Calculated properties

* alpha-alumina, Ta_i, most favourable atomic arrangement for each defect charge: DD-r2SCAN (remark: the same atoms are lower as another defect; a doubtful state; the supercell may bias an open shell's anisotropy; not checked against measurements) slope of defect formation energy vs. (001) biaxial tensile strain, charge state +4, Fermi level at VBM -212 meV/%, dE^f/dε under [100] uniaxial tension, charge state +4, EF = EV -75 meV/%
* monoclinic gallium oxide, Fe_Ga-Zr_Ga, most favourable atomic arrangement for each defect charge: HSE (remark: the supercell may bias an open shell's anisotropy; not checked against measurements) slope of defect formation energy vs. (001) biaxial tensile strain, charge state +1, Fermi level at VBM -162 meV/%, dE^f/dε under [100] uniaxial tension, charge state +1, EF = EV -32 meV/%